Simulation summary

## Pd6CuAs in #139
DFT (r2SCAN) results
volume: 14.5 Å³/atom

## LaNi9In2 in P4/mbm
r²SCAN+rVV10 results
volume: 13.6 Å³/atom

## Sr2Cu3O5 in #65
DFT (PBEsol) results
volume: 12.9 Å³/atom

## AgZn2GaSe4 in Fmm2
DFT (PBEsol) results
volume: 23.3 Å³/atom